When MgCoIO6 [P312, No. 149] is calculated with r²SCAN, the field gradient Vzz (Mg) is -0.33 ×10²¹ V/m², the field gradient's asymmetry (Mg) is 0.00, the quadrupole coupling size (Mg) is 1.57 MHz, the highest NQR line (Mg) is 0.471 MHz, the field gradient Vzz (Co) is -0.83 ×10²¹ V/m² and the field gradient's asymmetry (Co) is 0.00.
When Zr2SiAsSe2 [P-4m2, No. 115] is calculated with r2SCAN+rVV10, the field gradient Vzz (As) is -15.7 ×10²¹ V/m², the field gradient's asymmetry (As) is 0.00, the quadrupole coupling size (As) is 118 MHz, the highest NQR line (As) is 59.1 MHz, the field gradient Vzz (Se) is -3.03 ×10²¹ V/m² and the field gradient's asymmetry (Se) is 0.31.